First-principles data

| crystal | symmetry | functional | result |
|---|---|---|---|
| Rb2InBr3 | C2/c | r2SCAN+rVV10 shifted to the HSE06 gap | refractive index extrapolated to infinite wavelength 1.85; ε$_{inf}$ 3.43; index of refraction at 589 nm 1.93; long-wavelength birefringence 0.044; birefringence at a wavelength of 589 nm 0.070; V-number 14 |
| C$_{4}$H$_{7}$N$_{3}$O | P2$_{1}$/c | r2SCAN+rVV10 | N 2p orbital occupancy per atom 3.4; VBM-referenced center of mass of the occupied N 2p partial DOS -3.96 eV |